First-principles data

Bi4HPb8Te16Tl4 (I4mm) (no spin) was studied in DFT-r2SCAN, where its density equals 8.00 g/cm³, its cohesive energy equals 2.70 eV/atom and its states at Fermi level equals 0.178 per eV per atom.